diffusion of the interstitial H along the coincidence interface of Si-terminated NiSi2(111) with N-terminated TiN(111), matched at 7:12 surface cells, rotated by 10.9°, TiN strained by -2.8% and -2.8% | r2SCAN (remark: this method missed its lab check; an idealized interface) | migration barrier (along [-101]) 0.82 eV | migration barrier (along [1-21]) 0.82 eV | migration barrier in the easiest direction minus the bulk's 0.54 eV | migration barrier in the easiest direction minus the bulk's, plus the segregation energy -1.23 eV
Ni2AuSn4 [R-3m], (0001)-oriented single crystal, current direction [11-20], completely diffuse boundary scattering at the surfaces | r²SCAN + a Boltzmann size-effect model (remark: not checked against measurements; its bulk resistivity comes from a calculation that missed its lab check) | thin-film resistivity at 295 K (5 nm thick) 17.3 μΩ cm | thin-film resistivity at 295 K (10 nm thick) 12.8 μΩ cm | thin-film resistivity at 295 K (20 nm thick) 10.3 μΩ cm
ferroelectric orthorhombic hafnium(IV) oxide, Hf-site Ta, charge 0, spin 1/2, about C1 symmetry, nucleus: Ta with 7 O at 2.02 to 2.25 Å, part of the defect and with the most spin | HSE06 (remark: transition-metal guests' couplings missed their lab check; the electron may be partly the host's own; the orbital term is left out, and may be large; the isotropic part lacks core polarization; in a test radical the isotropic part was over 25% off the all-electron value) | axial ¹⁸¹Ta hyperfine coupling b (A∥ = a + 2b) -76.3 MHz
an N dangling bond (backed by three Ga) with added F near the interface of Si3N4 on the polar faces of GaN, 1.1 Å into the GaN from interface 2, the N face, (000-1), of GaN against Si3N4 | HISS (remark: one site in one model; the site was built around H, so may be tight; a lower structure may be missing; a nearby site is lower; a lower state of another sort isn't counted; not checked against measurements) | binding energy (positive if bound) relative to a free F atom (charge 0 before and after) 2.52 eV | binding energy (positive if bound) relative to a free F atom (Fermi level at the VBM of GaN) 2.52 eV
boron nitride [F-43m], B-site Mn, charge 0, spin 2, about D2d symmetry, nucleus: Mn with 4 N at 1.81 to 1.82 Å, part of the defect and with the most spin | r²SCAN on HSE06 geometries (remark: the ground state is unsure) | net spin on the atom (in its Voronoi cell) 3.415 electrons
beryllium impurity at the CSL Σ5 (310)[001] symmetric tilt boundary in fcc copper, 1 solute atom per 0.81 nm² | r2SCAN (remark: not checked against measurements) | free-surface segregation energy from a substitutional site in bulk Cu (negative if bound) (solute left where the cleavage finds it) -0.02 eV
TiO2 in non-crystalline form, reaction Ti-O + H2S → Ti-SH + H-O of one molecule with one Ti-O bond, bond selected as typical, Ti–O distance 1.96 Å, first shell of 6 O for the attacked Ti and 3 Ti for the leaving O, Ti–O–Ti angles involving the bond 99°, 102° | r²SCAN on r²SCAN+rVV10 geometries (remark: the same calculation in r2SCAN+rVV10 missed its lab check on reaction energies; a learned potential made the glass; other bonds change too; the search is unsure in glasses with a metal; the attacked bond doesn't fully break) | reaction energy (from the free gas and the empty glass, negative if favourable) 2.84 eV
dipalladium silicide [P-62m], vacancy-mediated migration of Os, on the Pd sublattice, in a pair with one Pd vacancy | RPBE on r²SCAN geometries (remark: not checked against measurements; activation energies built on it missed their lab check) | migration barrier (along [001]) 1.44 eV | upper bound on the migration barrier (in all three dimensions) 1.76 eV | top of the highest hop in which the guest moves (above the lowest guest-vacancy pair) 1.44 eV
inward diffusion of H at the Si-terminated ZrSi2(021) surface, axes c < a < b, the most weakly bound atom of an adsorbed layer of 9.8 H atoms/nm² (6 per cell), with the others left on the surface, from its most stable site on the surface to that up to 2.58 Å deep | rev-vdW-DF2 (remark: not checked against measurements) | overall barrier (without zero-point energy) 1.13 eV | zero-point correction to the barrier -0.05 eV | rate prefactor (300 °C) 7.5e+12 s⁻¹
(111) face of bare palladium, ordered monolayer of the amine C8H19N (R-NH2 → RNH2*, R = octyl), coverage 4.36 molecules nm⁻², 2 per surface cell | optB88-vdW on rev-vdW-DF2 geometries (remark: this kind of calculation missed its lab check; r2SCAN+rVV10's magnetism here may be an artefact; such changes were mostly too negative; noisy by about 0.05 eV) | change in work function on coating -2.91 eV
indium gallium oxide (amorphous, 2 In per 1 Ga), In atom (with a share of the trapped electrons; neighbours O at 2.15, 2.22, 2.23 and 2.55 Å; nearest metal In at 3.05 Å; 1.82 Å from the defect) at an O vacancy with one H 4.3 Å away (charge -1; as H on metal; the missing O was bonded to 2 In and 1 Ga; the metals nearest to the vacant site are In at 1.8 Å, In at 2.0 Å, In at 2.2 Å, In at 2.3 Å and In at 3.8 Å) | r2SCAN (remark: such values missed their lab check, which had only other elements; a learned potential made the glass; it may ionize in a larger cell; metals trap two of the electrons, and in HSE06 such forms are almost never as stable as charge +1) | quadrupole coupling C_Q of ¹¹⁵In 318 MHz | field-gradient asymmetry η 0.63
gas-phase proton-transfer reaction Al(C2H5)2(NH2) + NH3 → Al(C2H5)(NH2)2 + C2H6 | r²SCAN-D4//ωB97X-D3(BJ) | reaction enthalpy at 298 K -100.3 kJ/mol
clean InP(110) slab, Mo atom (bonded to 2 O and 2 Cl, and to P of the surface) of intact adsorbed MoO2Cl2, areal coverage of 0.68 per square nanometer | PBEsol ΔSCF on r²SCAN+rVV10 geometries (remark: not checked against measurements; less sure, as electrons probably drifted into a level that the hole pulls down; less sure for a transition metal in a compound) | core-level Mo 3d5/2 binding-energy shift (relative to Mo bonded to 2 O and 2 Cl in gaseous MoO2Cl2) -3.27 eV
gaseous PtS, name: platinum monosulfide | binary-encounter-Bethe (BEB) theory on Hartree-Fock orbitals with an ωB97M-V threshold (remark: not checked against measurements) | total electron-impact ionization cross section at 10 eV 0.131 Å²
amorphous multicomponent oxide with In, Ga and Zn cations in a mole ratio of 1:3:6, In atom (bonded to 5 O; 3.40 Å from the defect) at interstitial H (charge +1; as a hydroxyl; nearest metals Zn at 2.3 Å, Ga at 2.5 Å, Ga at 2.6 Å, Zn at 2.7 Å and Ga at 3.1 Å) | LAK on r²SCAN geometries (remark: such values missed their lab check, which had only other elements; a learned potential made the glass) | quadrupole coupling C_Q of ¹¹⁵In 158 MHz
hexagonal lanthanum sesquioxide [P-3m1], pair made of the O vacancy and La-site Ge, charge +3, on the O site with 6 La at 2.73 Å and the O site with 4 La at 2.37 to 2.45 Å, atom: Ge with 4 O at 1.78 to 1.80 Å, part of the defect | HSE06 ΔSCF on r²SCAN geometries (remark: such values missed their lab check) | core-level Ge 2p binding-energy shift (relative to Ge on La's site at charge +1) 0.12 eV
gaseous SnCl2(NMe3), name: dichloro(trimethylamine)tin | G0W0@ωB97X-D3(BJ)//ωB97X-D3(BJ) (remark: not checked against measurements) | binding energy of occupied level 2 (counted from the highest, with levels of like energy grouped) 10.5 eV | binding energy of occupied level 3 (counted from the highest, with levels of like energy grouped) 10.7 eV | binding energy of occupied level 4 (counted from the highest, with levels of like energy grouped) 10.8 eV | binding energy of occupied level 5 (counted from the highest, with levels of like energy grouped) 11.2 eV | binding energy of occupied level 6 (counted from the highest, with levels of like energy grouped) 11.5 eV | binding energy of occupied level 7 (counted from the highest, with levels of like energy grouped) 12.0 eV
amorphous multicomponent oxide with In, Ga and Zn cations in a mole ratio of 1:4:1, Ga atom (bonded to 4 O at 1.82 to 1.88 Å) (the highest in coupling of 3 such), defect-free quenched configuration #6 | HSE06 on r²SCAN geometries (remark: such values missed their lab check; a learned potential made the glass) | quadrupole coupling C_Q of ⁷¹Ga 32.6 MHz
oxygen vacancy (V_O) in amorphous indium gallium zinc oxide with In:Ga:Zn = 3:2:1, mean for 3 oxygen sites, each surrounded by 1 In, 2 Ga and 1 Zn | HSE06 (remark: a learned potential made the glass; not checked against measurements) | lowest single-hop barrier (charge +2, the vacancy moves) 0.58 eV
MgO [Fm-3m], Hg on Mg's site, net spin 2 μB at charge +2 and 1 μB at charge +1 | DD-r²SCAN (remark: such values missed their lab check) | emission width at 0 K (electron capture at charge +2) 0.69 eV
SiH2I2* dissociation to SiHI2* and H* on the Ni/Si-terminated NiSi(111) surface at a preadsorbed Cl coverage of 6.9 nm⁻², 1.16 nm² of surface per periodic cell | harmonic transition-state theory on r²SCAN+rVV10//rev-vdW-DF2 (remark: the same calculation in rev-vdW-DF2 missed its lab check on clean surfaces' barriers; it may split as it lands) | log10 of the forward rate constant in s⁻¹ (200 °C) 4.4 | log10 of the forward rate constant in s⁻¹ (300 °C) 5.9 | log10 of the forward rate constant in s⁻¹ (400 °C) 6.9
Si dangling bond (backed by three N) after F addition, near the interface of Si3N4 on the polar faces of Al0.25Ga0.75N, amorphous Si3N4 on Al0.25Ga0.75N(000-1) (N face), interface no. 2, 5.1 Å from the interface into the Si3N4 | HSE06 (remark: one site in one model; the site was built around H, so may be tight; a lower structure may be missing; not checked against measurements) | binding energy (positive if bound) relative to a free F atom (charge 0 before and after) 6.49 eV | binding energy (positive if bound) relative to a free F atom (Fermi level at the VBM of Al0.25Ga0.75N) 4.64 eV | binding energy (positive if bound) relative to a free F atom (Fermi level at mid-gap of Al0.25Ga0.75N) 6.49 eV | binding energy (positive if bound) relative to a free F atom (Fermi level at the CBM of Al0.25Ga0.75N) 5.94 eV
a shorted capacitor of polar (Pca21) ZrO2 (001) between Ti-ended TiN(111) electrodes, 8 cation planes thick, rock-salt TiN strained to fit the film, abrupt single-domain model, polarization counted from cubic fluorite, with 1/2 H added for each outermost cation at its top interface | TASK on r²SCAN+rVV10 geometries (remark: not checked against measurements; a band edge is near the Fermi level in r2SCAN+rVV10, so carriers may spill into the film; electrons in the film probably pin an interface's barrier) | difference between the polarities in the two interfaces' mean electron barrier (polarized up minus down) 0.45 eV
O2 adsorbed on Ru(10-15) precovered with 1.2 dmbd per nm², 1.69 nm² cell, dmbd: 2,3-dimethylbutadiene | optB88-vdW//rev-vdW-DF2 (remark: the same calculation in rev-vdW-DF2 missed its lab check on clean surfaces; an adsorbed state may be short-lived; it may split as it lands) | adsorption energy (negative if bound) -2.96 eV